DFT results

AsHgOSe in #5 by WC → volume 20 Å³ per atom
Hf2O8SnV in #35 by PBEsol → magnetic moment 0.1 μB per atom